First-principles data

Compound, Space group, System, Theory, Remark, Result
(110)-oriented tetragonal Ru₄FeGa₅ surface, "P4/mmm, #123", thickness t = 4.2 Å, PBEsol, doubtful, spin polarization near E_F 0.75 %
trigonal Ti₃Cr₃CN₅, "P3m1, #156", "P_N (site 1 of 5), 1 out of 20", PBEsol, not the ground state; doubtful: two programs disagree under PBEsol, spin polarization near E_F 32.51 %; total spin magnetic moment of the cell 22.8 μB
Ru2CoAl3, I4/mmm, "Fe substituting for Co, 25% Fe", PBEsol, -, spin polarization near E_F -17.20 %; total spin magnetic moment of the cell 2.171 μB; largest local magnetic moment (spin contribution) 1.669 μB
cubic ScHfMn₄, "F4̄3m, #216", "Re_Mn, 1 out of 16", PBEsol, "doubtful: the average over energy may be far from the value at the Fermi level itself, and can even change the other way", spin polarization near E_F 22.97 %
(110)-oriented cubic CeAgCd₂ surface, "Fm3̄m, #225", thickness t = 5.0 Å, PBEsol, -, spin polarization near E_F 78.06 %; largest local magnetic moment (spin contribution) 0.966 μB
orthorhombic Hf₃MnN, "Cmcm, #63", "V_Hf⁰ (site 1 of 2), 30 atoms/cell", HSE06, -, spin polarization near E_F -10.06 %; total spin magnetic moment of the cell 18.4 μB; largest local magnetic moment (spin contribution) 4.016 μB
(100)-oriented tetragonal Mn₂ZrGe₂ surface, "I4/mmm, #139", thickness t = 5.6 Å, r2SCAN, -, spin polarization near E_F -16.32 %; largest local magnetic moment (spin contribution) 3.986 μB
Heusler MnCo₂Si, "Fm3̄m, #225", -, r2SCAN, "doubtful: the average over energy may be far from the value at the Fermi level itself, and can even change the other way", spin polarization near E_F 84.89 %
(001)-oriented tetragonal FePt₂ surface, "I4₁/amd, #141", thickness t = 11.5 Å, PBEsol, doubtful, spin polarization near E_F -30.47 %
Fe4Ni5, I4/mmm, "(100) surface, 15.0 Å film", PBEsol, doubtful, spin polarization near E_F -68.41 %
tetragonal Ca₂CoPtN, "P4/mmm, #123", "V_N⁰, 30 atoms/cell", r2SCAN, doubtful, spin polarization near E_F -22.63 %; total spin magnetic moment of the cell 3.204 μB; largest local magnetic moment (spin contribution) 1.581 μB
rhombohedral Ti₃VTe₈, "R3̄m, #166", "ultrathin sheet, N = 2 layers", HSE06+D3(BJ), "doubtful: the cells may be in different spin or electronic states, so their differences needn't come from the stated change", spin polarization near E_F 14.15 %; largest local magnetic moment (spin contribution) 1.986 μB
(100)-oriented tetragonal GdPt₂Ge₂ surface, "P4/nmm, #129", thickness t = 6.4 Å, HSE06, doubtful, spin polarization near E_F 9.54 %
MnAuAg, I4mm, "(110) surface, 11.8 Å film", HSEsol, -, spin polarization near E_F -20.39 %; largest local magnetic moment (spin contribution) 4.595 μB
cubic TmNi₄In, "F4̄3m, #216", "V_In⁰, 24 atoms/cell", PBEsol, -, spin polarization near E_F -57.54 %; largest local magnetic moment (spin contribution) 1.487 μB
(101̄0)-oriented trigonal Fe₂Co₃Ga surface, "P3̄m1, #164", thickness t = 6.9 Å, r2SCAN+rVV10, doubtful, spin polarization near E_F -2.40 %